formula, symmetry, case, functional, result
In6Zr, Fm-3m, "Mg_In defect, 1 of 24 replaced", r2SCAN meta-GGA, DOS near EF (about ±0.4 eV) 0.489 states/eV per atom
GaIn3P2Sb2, R3m, "Ga_In[0] defect (next to 4 P), supercell size: 32 atoms", AM05, DOS near EF (about ±0.4 eV) 0.049 states/eV per atom
YMg2Si2, P4/mmm, "V_Mg[0] defect (site 2 of 2), supercell size: 30 atoms", HSEsol, DOS near EF (about ±0.4 eV) 0.254 states/eV per atom
Au2Ti, I4/mmm, "Al_Au defect, 1 of 18 replaced", DFT (PBEsol), DOS near EF (about ±0.4 eV) 0.808 states/eV per atom; spin polarization P close to the Fermi level 23.05 %; cell spin magnetic moment 3.97 μB; largest on-site spin moment 0.486 μB
ScNi2, Fd-3m, "Zn substituting for Ni, 25% Zn", r2SCAN meta-GGA, DOS near EF (about ±0.4 eV) 0.638 states/eV per atom
uranium dodecaboride, Fm-3m, -, rVV10, DOS near EF (about ±0.4 eV) 0.322 states/eV per atom
Sn2Sc5Sb, I4/mcm, "H_i[0] defect, supercell size: 32 atoms", r²SCAN+SOC, DOS near EF (about ±0.4 eV) 1.027 states/eV per atom
AgAu12Pt3, P4/mmm, "Ga_Au defect (site 4 of 5), 1 of 24 replaced", HSE06 hybrid DFT, DOS near EF (about ±0.4 eV) 0.224 states/eV per atom